Ta₂PbSiGe₄ (P4̄2m, no. 111) / PET-OMat-S (machine-learned potential) (remark: doubtful: the cell and its end members may not have kept one structure) / energy of mixing ΔE_mix (reference states: Pb₃SiGe₄ and Ta₃SiGe₄, both in space group P4̄3m) -14.21 meV/atom